Computed values

CaLaCoFeO6 in Pc
functional: r2SCAN+U
magnetization M: 0.60 μ_B/atom

SrPt5Ga3 in Cmcm
functional: r2SCAN meta-GGA
mean Sr Bader volume: 19.7 Å³
mean Pt Bader volume: 21.6 Å³
mean Ga Bader volume: 13.0 Å³

K(H3PO4)(H2PO4) in P21/c, no. 14
functional: r2SCAN meta-GGA
E_form: -1.79 eV per atom

Na3LiBi2O6 in C2/m, no. 12
functional: r2SCAN meta-GGA
V/N: 13.3 Å3/atom

BaCuAs in P213, no. 198
functional: r2SCAN+rVV10
m*_DOS (electrons): 2.6 mₑ
effective conduction band density of states (300 K): 1.1e+20 cm⁻³
energy offset of the second conduction band from the first: 0.00 eV
mh*: 1.0 mₑ
valence band DOS mass: 4.3 mₑ
effective density of states at the valence band edge at room temperature: 2.2e+20 cm⁻³

Pd7SnBi2P2 in I4/mmm, no. 139
functional: r2SCAN meta-GGA
bulk modulus K: 117 GPa

Ru5RhGa6 in Immm, no. 71
functional: r2SCAN meta-GGA
mean Bader charge on ruthenium atoms: -0.57 e
mean Bader charge on rhodium atoms: -0.67 e
mean Bader charge on gallium atoms: 0.59 e

ScCu6Au6 in Immm
functional: r2SCAN meta-GGA
imaginary dielectric function ε2 (interband only) at 0.5 eV: 163
imaginary dielectric function ε2 (interband only) at 0.75 eV: 75
imaginary dielectric function ε2 (interband only) at 1 eV: 39
imaginary dielectric function ε2 (interband only) at 1.25 eV: 20
imaginary dielectric function ε2 (interband only) at 1.5 eV: 14
imaginary dielectric function ε2 (interband only) at 2 eV: 14

TmCoC2 in Amm2
functional: r2SCAN meta-GGA
imaginary dielectric function ε2 (interband only) at 3 eV: 12
imaginary dielectric function ε2 (interband only) at 5 eV: 5.4

Ag(O2)F in Cmcm
functional: r2SCAN+rVV10
Vzz(Ag): -11.9 ×10²¹ V/m²
EFG asymmetry parameter η at the Ag site: 0.52
Vzz(O): 15.1 ×10²¹ V/m²
EFG asymmetry parameter η at the O site: 0.02
absolute value of eQV_zz/h at the oxygen nucleus: 9.36 MHz
highest-frequency O NQR line: 2.81 MHz

Ta2MnCo9 in P4/mmm, no. 123
functional: r2SCAN meta-GGA
spontaneous magnetization: 1.08 T
Fermi-level spin polarization: -70 %

RhAu2Zn8 in C2/m, no. 12
functional: r2SCAN meta-GGA
V/N: 15.4 Å3/atom

La5Al3 in I4/mcm
functional: r2SCAN meta-GGA
free-carrier plasma frequency: 2.38 eV
rms band velocity at the Fermi level: 2.60 ×10⁵ m/s
ρλ: 25.1 ×10⁻¹⁶ Ω m²
ħω_p,min: 1.97 eV
largest intraband plasma frequency: 3.04 eV
resistivity scaling figure of merit ρλ for the best axis: 17.6 ×10⁻¹⁶ Ω m²

C24H20N2O12 in P-1
functional: r2SCAN+rVV10
single-crystal elastic constant C44: 11.5 GPa
single-crystal elastic constant C55: 6.8 GPa
single-crystal elastic constant C66: 6.8 GPa
single-crystal elastic constant C14: 2.2 GPa
single-crystal elastic constant C15: -3.6 GPa
single-crystal elastic constant C16: -2.7 GPa

HoMg2Cu9 in P63/mmc
functional: r2SCAN meta-GGA
E_form: -0.18 eV per atom

La10Sn3As3 in P-62m
functional: r2SCAN meta-GGA
mean La Bader volume: 27.6 Å³
mean Sn Bader volume: 40.5 Å³
mean As Bader volume: 34.4 Å³